compound & case & functional & remark & result \\
\hline
process Si(OH)(CH$_{3}$)(SiH$_{3}$)$_{2}$ + HF → SiF(OH)(CH$_{3}$)(SiH$_{3}$) + SiH$_{4}$ in the aqueous phase & 1 mol dm⁻³ in pure water, undissociated forms, no explicit solvent & PBE0-D3(BJ)/SMD//B3LYP-D4 & checked against only a few measurements; the continuum hydrates HF too weakly & Gibbs free energy of reaction at 25 °C -130.3 kJ mol⁻¹ \\
H$_{2}$O$_{2}$ + Ti(OH)$_{3}$(OSi(OH)$_{3}$) → Ti(OH)$_{3}$(OOH) + Si(OH)$_{4}$ (in water) & 1 mol dm⁻³ in pure water, undissociated forms, no explicit solvent & ωB97M-V/SMD//B3LYP-D4 & checked against only a few measurements & Gibbs free energy of reaction at 25 °C 2.3 kJ mol⁻¹; electronic energy change of the reaction 11.4 kJ mol⁻¹ \\
reaction CH$_{3}$COOH + Si(OH)(OSiH$_{3}$)$_{3}$ → Si(OSiH$_{3}$)$_{3}$(OC(O)(CH$_{3}$)) + H$_{2}$O in aqueous solution & 1 mol dm⁻³ in pure water, undissociated forms, no explicit solvent & ωB97M-V/SMD//B3LYP-D4 & checked against only a few measurements & Gibbs free energy of reaction at 25 °C 20.9 kJ mol⁻¹; electronic energy change of the reaction 1.9 kJ mol⁻¹ \\
aqueous reaction HOOCCOOH + In(OH)2(OGa(OH)2(H2O))(H2O) → Ga(OH)2(OC(O)(C(O)(OH)))(H2O) + In(OH)3(H2O) & 1 mol dm⁻³ in pure water, undissociated forms, no explicit solvent & ωB97M-V/C-PCM//B3LYP-D4 & checked against only a few measurements & Gibbs free energy of reaction at 25 °C 16.0 kJ mol⁻¹ \\
process NH$_{2}$OH + Ge(OH)$_{2}$(SiH$_{3}$)$_{2}$ → Ge(OH)$_{2}$(ONH$_{2}$)(SiH$_{3}$) + SiH$_{4}$ in the aqueous phase & 1 mol dm⁻³ in pure water, undissociated forms, no explicit solvent & PBE0-D3(BJ)/SMD//B3LYP-D4 & checked against only a few measurements & Gibbs free energy of reaction at 25 °C -18.3 kJ mol⁻¹ \\
process H$_{2}$O$_{2}$ + Si(OH)(SiH$_{3}$)$_{2}$(OSiH$_{3}$) → H$_{2}$O + Si(OH)(SiH$_{3}$)(OSiH$_{3}$)$_{2}$ in the aqueous phase & 1 mol dm⁻³ in pure water, undissociated forms, no explicit solvent & ωB97M-V/SMD//B3LYP-D4 & checked against only a few measurements & Gibbs free energy of reaction at 25 °C -546.3 kJ mol⁻¹; electronic energy change of the reaction -563.4 kJ mol⁻¹ \\
HF + Sn(OH)$_{3}$(OSi(OH)$_{3}$) → SiF(OH)$_{3}$ + Sn(OH)$_{4}$ (in water) & 1 mol dm⁻³ in pure water, undissociated forms, no explicit solvent & ωB97M-V/SMD//B3LYP-D4 & checked against only a few measurements; the continuum hydrates HF too weakly & Gibbs free energy of reaction at 25 °C -40.5 kJ mol⁻¹; electronic energy change of the reaction -19.6 kJ mol⁻¹ \\
process NH$_{2}$OH + Si(OH)$_{3}$(NHSiH$_{3}$) → Si(OH)$_{3}$(ONH$_{2}$) + SiH$_{3}$(NH$_{2}$) in the aqueous phase & 1 mol dm⁻³ in pure water, undissociated forms, no explicit solvent & r²SCAN-D4/SMD//B3LYP-D4 & checked against only a few measurements & Gibbs free energy of reaction at 25 °C -26.5 kJ mol⁻¹ \\